According to HSE06-D3(BJ)//r2SCAN+rVV10, the ligand transfer F* + SiCl3(CH3) → Cl* + SiFCl2(CH3), which hands Cl to a top Al atom (originally bonded to 5 F) on α-AlF<sub>3</sub>(01-12) (CN = 5 site) (1.92 nm² cell) (remark: not checked against measurements) has an E(most strongly bound state found) − E(separated reactants) of -1.46 eV.